Calculated properties

| formula | system | method | remark | electron-impact ionization rate coefficient (Maxwellian electrons, kT = 2 eV) [m³/s] | electron-impact ionization rate coefficient (Maxwellian electrons, kT = 3 eV) [m³/s] | electron-impact ionization rate coefficient (Maxwellian electrons, kT = 5 eV) [m³/s] | electron-impact ionization rate coefficient (Maxwellian electrons, kT = 10 eV) [m³/s] |
|---|---|---|---|---|---|---|---|
| gaseous Hf(OMe)3 | name: trimethoxohafnium | binary-encounter-Bethe (BEB) theory on Hartree-Fock orbitals with an ωB97M-V threshold | not checked against measurements; Hartree-Fock's electronic state may differ from DFT's | 1.2e-15 | 5.5e-15 | 2.6e-14 | 1.2e-13 |
| gaseous MgEt(OH) | name: ethyl(hydroxo)magnesium | binary-encounter-Bethe (BEB) theory on Hartree-Fock orbitals with an ωB97M-V threshold | not checked against measurements | 3.4e-16 | 2.5e-15 | 1.5e-14 | 7.5e-14 |
| gaseous Mn2(CO)10 | name: dimanganese decacarbonyl | binary-encounter-Bethe (BEB) theory on Hartree-Fock orbitals with an ωB97M-V threshold | not checked against measurements; its ionization threshold is unsure; Hartree-Fock's electronic state may differ from DFT's | 4.7e-16 | 3.2e-15 | 2.2e-14 | 1.4e-13 |
| gaseous SnHF | name: fluorohydridotin | binary-encounter-Bethe (BEB) theory on Hartree-Fock orbitals with an ωB97M-V threshold | not checked against measurements | 2.4e-16 | 1.6e-15 | 9.1e-15 | 4.1e-14 |
| gaseous InH2(NH2) | name: amidodihydridoindium | binary-encounter-Bethe (BEB) theory on Hartree-Fock orbitals with an ωB97M-V threshold | not checked against measurements | 2.7e-16 | 2e-15 | 1.2e-14 | 5.6e-14 |
| gaseous Te(SiMe3)2 | name: bis(trimethylsilyl)tellurium | binary-encounter-Bethe (BEB) theory on Hartree-Fock orbitals with an ωB97M-V threshold | not checked against measurements | 1.5e-15 | 9e-15 | 4.9e-14 | 2.3e-13 |
| gaseous Zr(OMe) | name: methoxozirconium | binary-encounter-Bethe (BEB) theory on Hartree-Fock orbitals with an ωB97M-V threshold | not checked against measurements; Hartree-Fock's electronic state may differ from DFT's | 2.8e-15 | 1.1e-14 | 3.6e-14 | 1.1e-13 |
| gaseous IrCp(C2Me2) | name: (2-butyne)(cyclopentadienyl)iridium | binary-encounter-Bethe (BEB) theory on Hartree-Fock orbitals with an ωB97M-V threshold | not checked against measurements; Hartree-Fock's electronic state may differ from DFT's | 1.3e-15 | 8.1e-15 | 4.3e-14 | 2e-13 |
| gaseous PH2(tBu) | name: (tert-butyl)phosphine | binary-encounter-Bethe (BEB) theory on Hartree-Fock orbitals with an ωB97M-V threshold | not checked against measurements | 3.7e-16 | 2.9e-15 | 1.9e-14 | 1e-13 |
| gaseous Bi(OtBu) | name: (tert-butoxo)bismuth | binary-encounter-Bethe (BEB) theory on Hartree-Fock orbitals with an ωB97M-V threshold | not checked against measurements | 9.2e-16 | 5.3e-15 | 2.7e-14 | 1.2e-13 |
| gaseous CrO2H2 | name: dihydridodioxochromium | binary-encounter-Bethe (BEB) theory on Hartree-Fock orbitals with an ωB97M-V threshold | not checked against measurements; its ionization threshold is unsure; Hartree-Fock's electronic state may differ from DFT's | 4.5e-17 | 5.6e-16 | 5.1e-15 | 3.4e-14 |
| gaseous BCl2(NH3) | name: amminedichloroboron | binary-encounter-Bethe (BEB) theory on Hartree-Fock orbitals with an ωB97M-V threshold | not checked against measurements | 8e-16 | 4.2e-15 | 2.1e-14 | 9.1e-14 |